Simulation summary

At the r2SCAN level, an O atom (bonded to 2 Ga and 1 Zn; 2.85 Å from the defect) at an O vacancy holding one H (charge +1; as H on metal; the missing O was bonded to 1 In, 2 Ga and 1 Zn; nearest metals Ga at 1.7 Å, In at 2.5 Å, Ga at 2.6 Å, Zn at 2.7 Å and Ga at 3.4 Å) in amorphous InGaZnO<sub>4</sub> with a low mass density of 5.53 g cm⁻³ (remark: not checked against measurements; a learned potential made the glass; without the cell's charged background, about 0.2 eV higher per unit of positive charge; with the core hole its sign may differ) shows an initial-state O 1s core-level binding energy shift relative to the O average in the defect-free film of 0.32 eV and an initial-state O 1s core-level shift (CLS) from the same atom's binding energy in the pristine structure of -0.19 eV.